{"compound": "ordered AlP0.6Sb0.4(11-20) surface", "space_group": "R3m, no. 160", "system": "t_film = 8.2 Å", "method": "PBE", "electron affinity (EA) [eV]": 4.23}